DFT results

tetragonal Ir1 Rh1 W2 (No. 123) | r2SCAN+SOC | DOS near E<sub>F</sub> (about ±0.2 eV) 0.449 states/eV per atom | ⟨v<sub>F</sub>⟩ 6.836 10⁵ m/s
NbPd2 (Immm), at 6 GPa | r2SCAN+SOC | DOS near E<sub>F</sub> (about ±0.2 eV) 0.572 states/eV per atom | ⟨v<sub>F</sub>⟩ 5.869 10⁵ m/s
Ti2RuPtGa2 (P-6m2) | r2SCAN+SOC | DOS near E<sub>F</sub> (about ±0.2 eV) 0.550 states/eV per atom
ZrPt2S2Te4 (P3m1), at 0.5 GPa | DFT-r2SCAN | DOS near E<sub>F</sub> (about ±0.2 eV) 0.387 states/eV per atom